Simulation summary

compound; symmetry; case; method; workfunction [eV]; observed
MoN2Ta; No. 164; (10-10) surface, 7.5 Å thick layer; DFT (PBEsol); 4.46; -
silicon carbide; No. 160; (11-20) surface, 4.6 Å thick layer; revPBE; 4.86; SiC (phase not stated): work function = 4.4 eV
Cr2SbTe; No. 187; (11-20) surface, 6.0 Å thick layer; DFT-LDA; 4.64; -
NiSi4Ti; No. 166; (11-20) surface, 5.5 Å thick layer; DFT (PBE); 4.62; -
D023 hafnium trialuminide; -; (100) surface, 3.9 Å thick layer; r2SCAN meta-GGA; 4.05; -
AuCu3-type In3Sc; No. 221; (111) surface, 5.1 Å thick layer; revPBE; 3.64; -
GePtSiTi; No. 31; (100) surface, 7.2 Å thick layer; DFT (PBE); 4.42; -
dimolybdenum carbide; No. 60; (010) surface, 12.1 Å thick layer; DFT (PBE); 4.11; Mo2C (phase not stated): work function = 4.74 eV